Task: estimate the PBE result for the point defect Li_Mn in a sheet of manganese bromide (MnBr₂) (25% Li-doped).
Answer: net spin moment of the cell 14 μB and largest spin moment on one atom 4.188 μB

Task: estimate the r²SCAN result for the point defect Cd_Li in antifluorite Li₂S (space group Fm3̄m) (on 1 of 32 sublattice sites).
Answer: net spin moment of the cell 1 μB and largest spin moment on one atom 0.194 μB